First-principles data

r2SCAN+rVV10 gives the LaSeF(0001) (P6$_{3}$/mmc)/Sb$_{2}$Te$_{3}$(0001) (R$\bar{3}$m) interface an ideal work of separation of 0.244 J/m2, a shortest distance across the interface of 3.18 Å and a dipole-induced potential shift at the interface of 0.0486 eV.
DFT (r2SCAN) gives V/InAlP$_{2}$(001) an interfacial energy γ of -0.315 J/m2.
r2SCAN+rVV10 predicts that the Mg$_{2}$Si(110) (Fm$\bar{3}$m)/RbNdO$_{2}$(0001) (R$\bar{3}$m) interface, fit 2 has an ideal work of separation of 0.217 J/m2, a shortest distance across the interface of 3.72 Å and a dipole-induced potential shift at the interface of 1.64 eV.
r2SCAN+rVV10 with HSE06 band edges gives R-3m RbPrSe2(10-14) on Fd-3m Ge(100) (remark: 4f levels left out) a VBO (RbPrSe$_{2}$ − Ge) of -1.71 eV and a CBO (RbPrSe$_{2}$ − Ge) of 0.139 eV.
r2SCAN+rVV10 predicts that F-43m InAs(110) on Pca21 HfO2(110) has an ideal work of separation of 0.738 J/m2, a shortest distance across the interface of 2.06 Å and a dipole-induced potential shift at the interface of 1.06 eV.
r2SCAN+rVV10 gives the ZnSnAs$_{2}$(110) (I$\bar{4}$2d)/SrBi$_{2}$O$_{4}$(100) (C2/m) interface an ideal work of separation of 0.531 J/m2, a shortest distance across the interface of 2.08 Å and a dipole-induced potential shift at the interface of 1.87 eV.
r2SCAN+rVV10 gives Pm-3m FeCo(110) on F-43m CdS(110) (remark: this method failed a lab check: work of separation) an ideal work of separation of 1.88 J/m2.
r2SCAN+rVV10 gives the CrBr$_{3}$(0001) (R$\bar{3}$)/Si(110) (Fd$\bar{3}$m) interface an ideal work of separation of 0.215 J/m2, a shortest distance across the interface of 3.31 Å and a dipole-induced potential shift at the interface of 0.109 eV.
r2SCAN+rVV10 with HSE06 band edges predicts that SrO(100) (Fm$\bar{3}$m)/CaHBr(001) (P4/nmm) has a VBO (SrO − CaHBr) of 2.48 eV and a CBO (SrO − CaHBr) of 2.10 eV.
a dielectric-dependent hybrid with spin–orbit coupling gives PbZr0.75Ti0.25O3/Sr0.5Pb0.5Hf0.75Ti0.25O3 on Sr0.5Pb0.5Hf0.75Ti0.25O3(001) (remark: this method failed a lab check: barrier for electrons) a CBO (Sr$_{0.5}$Pb$_{0.5}$Hf$_{0.75}$Ti$_{0.25}$O$_{3}$ − PbZr$_{0.75}$Ti$_{0.25}$O$_{3}$) of 0.244 eV.
r2SCAN+rVV10 with HSE06 band edges predicts that P4/nmm ThOTe(001) on Fm-3m RbF(100) has a VBO (ThOTe − RbF) of 2.52 eV and a CBO (ThOTe − RbF) of -4.68 eV.
DFT (r2SCAN) predicts that alpha-tantalum hemicarbide has a shear elastic modulus of 149 GPa and a Young's modulus E of 378 GPa.
r2SCAN+rVV10 with HSE06 band edges predicts that LaSeF(10$\bar{1}$0) (P6$_{3}$/mmc)/Ga$_{2}$O$_{3}$(100) (C2/m) has a VBO (LaSeF − Ga$_{2}$O$_{3}$) of 2.56 eV and a CBO (LaSeF − Ga$_{2}$O$_{3}$) of 0.840 eV.
r2SCAN+rVV10 gives Fm-3m SrCl2(111) on Ibam SiSe2(010) an ideal work of separation of 0.196 J/m2, a shortest distance across the interface of 3.33 Å and a dipole-induced potential shift at the interface of 0.281 eV.
r2SCAN+rVV10 with HSE06 band edges gives an Al(100) (Fm$\bar{3}$m) contact to HfO$_{2}$(100) (P4$_{2}$/nmc), fit 4 (remark: this method failed a lab check: a barrier's change between two metals on one substrate) an n-type SBH of 1.53 eV and a p-type SBH of 4.78 eV. In experiments on Al on HfO2, the Schottky barrier for electrons is 2.3 eV (film, zero-field, Al/HfO2/SiO2/Si stack, internal photoemission).
r2SCAN+rVV10 predicts that P42/mnm SnO2(101) on P21/m TiS3(001), fit 3 has an ideal work of separation of 0.402 J/m2, a shortest distance across the interface of 2.85 Å and a dipole-induced potential shift at the interface of 1.01 eV.
r2SCAN+rVV10 with HSE06 band edges predicts that a ThRh$_{3}$(111) (Pm$\bar{3}$m) contact to Ca$_{2}$Ge(100) (Pnma) (remark: this method failed a lab check: a barrier's change between two metals on one substrate) has an n-type SBH of 0.230 eV and a p-type SBH of 0.464 eV.
r2SCAN+rVV10 with HSE06 band edges predicts that a Pd(100) (Fm$\bar{3}$m) contact to ThOS(001) (P4/nmm) (remark: this method failed a lab check: a barrier's change between two metals on one substrate) has an n-type SBH of -0.0110 eV and a p-type SBH of 1.86 eV.
r2SCAN+rVV10 predicts that the YCu$_{5}$(10$\bar{1}$0) (P6/mmm)/Nb$_{3}$Ge(100) (Pm$\bar{3}$n) interface has an ideal work of separation of 3.39 J/m2, a shortest distance across the interface of 2.40 Å and a work function difference (YCu$_{5}$ minus Nb$_{3}$Ge) of 0.667 eV.
r2SCAN+rVV10 gives the Sr$_{2}$ZnN$_{2}$(001) (I4/mmm)/La$_{2}$Sn$_{2}$O$_{7}$(100) (Fd$\bar{3}$m) interface a shortest distance across the interface of 2.03 Å.
r2SCAN+rVV10 predicts that the Li$_{3}$As(0001) (P6$_{3}$/mmc)/Sb$_{2}$Te$_{3}$(0001) (R$\bar{3}$m) interface has an ideal work of separation of 0.470 J/m2, a shortest distance across the interface of 3.13 Å and a dipole-induced potential shift at the interface of -1.23 eV.
DFT (r2SCAN) predicts that Pt$_{3}$Ti deposited on a-Al$_{2}$O$_{3}$ (remark: a learned potential made the glass) has a work function Φ of the detached electrode of 4.55 eV and an unrelaxed W$_{sep}$ of 1.81 J/m2.
r2SCAN+rVV10 predicts that Fm-3m Cu(100) on R3c LiNbO3(11-20), fit 2 (remark: this method failed a lab check: work of separation) has an ideal work of separation of 0.899 J/m2.
r2SCAN+rVV10 with HSE06 band edges gives Ti(0001) on AlF3(01−12) (rhombohedral trifluoride structure) an n-type SBH of 2.97 eV.